Calculations on PtCuAl [Fdd2] with DFT (r2SCAN) yield a g(EF) of 0.20 per eV per atom. Calculations on Y2NiTiO6 [R3, rhombohedral] with r²SCAN+U yield an occupation n_4d per Y atom of 1.2, a centroid of the occupied Y 4d PDOS (E_VBM = 0) of -2.98 eV, an occupation n_3d per Ni atom of 8.2, a centroid of the occupied Ni 3d PDOS (E_VBM = 0) of -2.37 eV, an occupation n_3d per Ti atom of 1.9 and a centroid of the occupied Ti 3d PDOS (E_VBM = 0) of -3.28 eV. Calculations on dicobalt carbide [Pnnm, orthorhombic] with DFT (r2SCAN) yield an abs. cross section per particle volume (small sphere in water, 400–700 nm) of 12 μm²/μm³ and an abs. cross section per particle volume (small sphere in water, 700–1350 nm) of 4.4 μm²/μm³. Calculations on YGa6Al [P4/mmm, tetragonal] with DFT (r2SCAN) yield a Vzz(Y) of -0.81 ×10²¹ V/m², an EFG asymmetry (Y) of 0.00, a Vzz(Al) of -1.63 ×10²¹ V/m², an EFG asymmetry (Al) of 0.00, an Al quadrupolar coupling magnitude of 5.76 MHz and a highest-frequency Al NQR line of 1.73 MHz. Calculations on CoGa2Al [Cmcm, orthorhombic] with DFT (r2SCAN) yield a lightness (L*) of 79, a color coordinate a* of 0.00, a CIELAB b* of -1 and a CIELAB chroma of 1. With r²SCAN+rVV10, we obtain for RbLiUSe3 [Cmcm, orthorhombic] a distance to the convex hull of 0.0 meV atom⁻¹, a cohesive energy of the solid of 4.33 eV per atom, a density of 5.56 g cm⁻³ and a ΔEf with SOC of -1.572 eV per atom. Calculations on Hf8C3N2 [C2/m] with DFT (r2SCAN) yield a theoretical Eg^SOC of 0.00 eV. With r²SCAN+rVV10, we obtain for Sr6P3N [R-3, rhombohedral] a mean Bader charge on strontium atoms of 1.39 e, a mean Bader charge on phosphorus atoms of -2.10 e and a mean Bader charge on nitrogen atoms of -2.05 e. Calculations on C11H16ClNO3 [P-1, triclinic] with r²SCAN+rVV10 yield an occupation n_2p per C atom of 2.7, a centroid of the occupied C 2p PDOS (E_VBM = 0) of -5.21 eV, an occupation n_1s per H atom of 0.6, a centroid of the occupied H 1s PDOS (E_VBM = 0) of -6.07 eV, an occupation n_2p per O atom of 4.9 and a centroid of the occupied O 2p PDOS (E_VBM = 0) of -4.77 eV. Calculations on Ag3HS2 [R-3m, rhombohedral] with DFT (r2SCAN) yield an in-plane electron effective mass m*ab of 0.42 m_0 and a c-axis electron effective mass of 0.38 m_0. With hybrid DFT (HSE06), we obtain for KCdAuS2 [P2/c] a theoretical direct band gap of 3.42 eV, a theoretical Eg^SOC of 2.92 eV and a theoretical direct band gap with SOC of 3.32 eV. Calculations on Mg4Au2In [R-3m] with DFT (r2SCAN) yield a density of states at the Fermi level with spin-orbit coupling of 0.33 per eV per atom.